Computed values

| crystal | space group | system | functional | remark | result |
|---|---|---|---|---|---|
| PbMgO3 | R3c | at 600 K | DFT-r2SCAN | - | phonon thermal conductivity in the a direction inside one 100 nm grain 3.2 W/mK; κL along b in a single 100 nm grain 3.2 W/mK; intragrain lattice thermal conductivity along c for a grain size of 100 nm 3.5 W/mK |
| BaCaCuO3 | C2/m | at 600 K | DFT-r2SCAN | - | a-axis lattice thermal conductivity 2.3 W/mK; κ_lat (b axis) 2.7 W/mK; κL along c 1.7 W/mK |
| Ni2MnGeO6 | R3 | - | r²SCAN+U | - | ω_max 731 cm-1; ωLO,max at Γ 720 cm-1; average phonon frequency ⟨ω⟩ 398 cm-1; Debye temperature from the mean lattice vibrational frequency 764 K; widest gap in the phonon density of states 16 cm-1; zero-point vibrational energy (ZPVE) 74.1 meV per atom |
| YSc5N6 | C2/m | - | HSE06 + spin-orbit coupling | - | σ/τ (undoped, 600 K) 0.00089 ×10¹⁸ per Ω m s; σ/τ (undoped, 900 K) 0.036 ×10¹⁸ per Ω m s |
| InVSbF6 | P3 | - | DFT-HSE06 | - | electronic contribution to the dielectric constant 3.07; index of refraction (n) 1.75; optical birefringence 0.083; R (below Eg) 0.075; electronic polarizability αe 14.2 Å³ per formula unit |
| Ga2GeSe | I-42d | at 300 K | DFT-r2SCAN | - | a-axis lattice thermal conductivity 9.9 W/mK; κ_lat (b axis) 9.9 W/mK; κL along c 9.6 W/mK |
| MgAgAs-type ErPdSb | - | mobile holes (h⁺) | DFT-HSE06 | - | absolute Seebeck coefficient S(T = 600 K) at doping level N = 1e+18 cm⁻³ 255 μV/K; absolute Seebeck coefficient S(T = 600 K) at doping level N = 1e+19 cm⁻³ 295 μV/K; absolute Seebeck coefficient S(T = 600 K) at doping level N = 1e+20 cm⁻³ 129 μV/K |
| Ba3Sc2S6 | I4/mmm | mobile holes (h⁺) | HSE06 + spin-orbit coupling | - | absolute Seebeck coefficient S(T = 900 K) at doping level N = 1e+18 cm⁻³ 601 μV/K; absolute Seebeck coefficient S(T = 900 K) at doping level N = 1e+19 cm⁻³ 403 μV/K; absolute Seebeck coefficient S(T = 900 K) at doping level N = 1e+20 cm⁻³ 213 μV/K; absolute Seebeck coefficient S(T = 900 K) at doping level N = 1e+21 cm⁻³ 85 μV/K |
| rock-salt NaBr | - | - | r²SCAN+rVV10 and r²SCAN | - | electron–LO-phonon coupling constant αe 2.42; polaron binding energy E_pol (electron) 67 meV; electron polaron mass 0.52 m₀; Frohlich coupling strength for holes 6.09; averaged LO-phonon energy ELO 27 meV |
| Eu2MgSi2O7 | P-421m | at 300 K | DFT-r2SCAN | - | phonon thermal conductivity in the a direction inside one 100 nm grain 1.8 W/mK; κL along b in a single 100 nm grain 1.8 W/mK; intragrain lattice thermal conductivity along c for a grain size of 100 nm 1.1 W/mK |
| Sr2TiSnO6 | C2/m | - | DFT-r2SCAN | - | percentage change in lattice constant a for a volume change of 1% 0.34; axial strain εb (%) at a volume strain of 1% 0.35; axial strain εc (%) at a volume strain of 1% 0.29 |
| Dy(HCO2)3 | R3m | - | DFT-r2SCAN | without LO-TO splitting | ω_max(Γ) 3069 cm-1 |
| SnTaO3 | C2 | mobile holes (h⁺) | HSE06 + spin-orbit coupling | - | maximum power factor per unit relaxation time (PF/τ) at 300 K 4.4 ×10¹⁰ W/(m K² s); maximum power factor per unit relaxation time (PF/τ) at 600 K 7.7 ×10¹⁰ W/(m K² s); maximum power factor per unit relaxation time (PF/τ) at 900 K 14 ×10¹⁰ W/(m K² s) |
| MoSi2O6 | C2/c | - | r²SCAN+U | - | percentage change in lattice constant a for a volume change of 1% 0.36; axial strain εb (%) at a volume strain of 1% 0.32; axial strain εc (%) at a volume strain of 1% 0.29 |
| AgZn2AlS4 | I-42m | mobile holes (h⁺) | r²SCAN + spin-orbit coupling | - | maximum power factor per unit relaxation time (PF/τ) at 300 K 27 ×10¹⁰ W/(m K² s); maximum power factor per unit relaxation time (PF/τ) at 600 K 41 ×10¹⁰ W/(m K² s); maximum power factor per unit relaxation time (PF/τ) at 900 K 48 ×10¹⁰ W/(m K² s) |
| AgInTeS | Cc | mobile holes (h⁺) | HSE06 + spin-orbit coupling | - | absolute Seebeck coefficient S(T = 600 K) at doping level N = 1e+18 cm⁻³ 575 μV/K; absolute Seebeck coefficient S(T = 600 K) at doping level N = 1e+19 cm⁻³ 382 μV/K; absolute Seebeck coefficient S(T = 600 K) at doping level N = 1e+20 cm⁻³ 216 μV/K; absolute Seebeck coefficient S(T = 600 K) at doping level N = 1e+21 cm⁻³ 101 μV/K |